DFT results

Ag₃TlZrS₄ [P4̄3m]
functional: BEEF-vdW
E_form: -0.67 eV atom⁻¹

Ca₅B₃O₉F [Cm]
functional: DFT-PBEsol
E_form: -3.08 eV atom⁻¹

SrCaPb2Se4 [Imma]
functional: DFT (LDA)
remark: doubtful: it includes the strain energy of another functional's geometry
E_form: -1.37 eV atom⁻¹

Cd₃LaZr₂ [P4/mmm]
functional: BEEF-vdW
E_form: -0.11 eV atom⁻¹

LaScP₂ [R3̄m]
functional: DFT-HSE06
remark: doubtful: it includes the strain energy of another functional's geometry
E_form: -1.68 eV atom⁻¹

YMnSb₂ [P4/nmm]
functional: DFT-r2SCAN
E_form: -0.73 eV atom⁻¹

BaYCuS₂Te [Cmcm]
functional: DFT-PBEsol
E_form: -1.56 eV atom⁻¹

Mn₈FeCoZn₂ [I4/mmm]
functional: DFT-PBEsol
remark: not the ground state; doubtful
E_form: 0.05 eV atom⁻¹